Simulation summary

NbF<sub>5</sub> [I4/m, no. 87] (cell parameters taken from BiF<sub>5</sub>) was studied in PBE+D3(BJ), where its ⟨d<sub>NN</sub>⟩ equals 1.918 Å and its ⟨d⟩ from the Nb site to its 6 NNs equals 1.968 Å. In2ScGaO6 [P-6m2] (on the lattice of In2ScAlO6) was studied in DFT (PBEsol), where its ⟨d<sub>NN</sub>⟩ equals 2.015 Å and its ⟨d⟩ from the Ga site to its 5 NNs equals 1.935 Å. A two-dimensional (2D) nanosheet of MoTe<sub>2</sub> (+6% equibiaxial in-plane strain) was studied in DFT (PBE), where its ⟨d<sub>NN</sub>⟩ equals 2.784 Å, its thickness t measured between outermost atomic centres equals 3.473 Å, its minimum distance from Mo to its nearest neighbors equals 2.784 Å and its distance from Mo to its farthest first-shell neighbor equals 2.784 Å. Within DFT (PBEsol), VWO5 [I4mm] (on the lattice of SnWO5) is found to have a ⟨d<sub>NN</sub>⟩ of 1.902 Å and a ⟨d⟩ from the V site to its 5 NNs of 1.923 Å. Pd<sub>3</sub>Ni<sub>5</sub> [P2/m, no. 10] (shear strain of +2.25% between the [100] and [010] directions) was studied in DFT (PBEsol), where its ⟨d<sub>NN</sub>⟩ equals 2.506 Å, its minimum distance from Ni to its nearest neighbors equals 2.480 Å and its distance from Ni to its farthest first-shell neighbor equals 2.724 Å. Within DFT (PBE), InGaBSb<sub>3</sub> [Cm, no. 8] (+2% [010] uniaxial strain, lateral dimensions fixed) is found to have a ⟨d<sub>NN</sub>⟩ of 2.527 Å, a minimum distance from In to its nearest neighbors of 2.784 Å and a distance from In to its farthest first-shell neighbor of 2.877 Å. Within PBE+D3(BJ), GaNbS4 [P2/m] (-1.5% biaxial strain in the (100) plane, other dimensions held) is found to have a ⟨d<sub>NN</sub>⟩ of 2.403 Å, a minimum distance from Ga to its nearest neighbors of 2.374 Å and a distance from Ga to its farthest first-shell neighbor of 2.621 Å. Within DFT (PBE), CoFe [C2/m, no. 12] (+4.5% [010] uniaxial strain, lateral dimensions fixed) is found to have a ⟨d<sub>NN</sub>⟩ of 2.447 Å, a minimum distance from Co to its nearest neighbors of 2.434 Å and a distance from Co to its farthest first-shell neighbor of 2.530 Å.